compound; space group; system; theory; mean distance to the closest neighbouring atom [Å]; slab thickness between the outermost nuclei [Å]; minimum interatomic distance [Å]
ordered Cd0.2Zn0.8S(100) surface; #44; 7.7 Å thick film; DFT-HSE06; 2.309; 6.226; 2.267
RhCo(10-10) surface; #164; 6.8 Å thick film; DFT-PBEsol; 2.461; 5.841; 2.373